Formula  Symmetry  System  Method  Remark  Result
Cu2In2Te3S  C2  (110) surface, ending in Cu over Te, from the bulk band edges  HSE06  -  EA 4.38 eV
argutite (GeO2)  -  F_O–N_O complex  r2SCAN  F_O–N_O(+4) may not be converged  metastable ε(4+/5+) − Ev -0.81 eV
(112)-oriented Cr2NiCuO8 surface  C2/m  top layer O, then 2 O, from the bulk band edges  r²SCAN+U  -  EA 6.72 eV
elpasolite Rb2NaYF6  Fm-3m  (110) surface, ending in half a plane of F over Rb2NaYF2, from the bulk band edges  HSE06  -  ionization energy 9.85 eV
FePt4  I4/m  (101) surface, ending in half a plane of Fe over Pt  r2SCAN  -  Δz of surface Fe (positive away from the slab center) -0.34 Å
YOF  P21/c  Zr_Y center  HSE06  -  ε(3-/2-) − Ev 6.60 eV; Ec − ε(3-/2-) 0.06 eV
(01-12)-oriented MnYBa3S6 surface  R-3c  top layer a half-occupied layer of S, then Ba and, on the other side, top layer a half-occupied layer of S, then S and BaY  r²SCAN+rVV10  -  mean surface excess energy per unit area 0.87 J/m2; average tensile surface stress (τ11 + τ22)/2 0.4 N/m
ZnO  -  Cl_O–In_Zn complex  HSE06  -  pairing energy (Cl_O[1+] + In_Zn[1+] ⇌ (Cl_O–In_Zn)[2+], energy released on pairing) -0.76 eV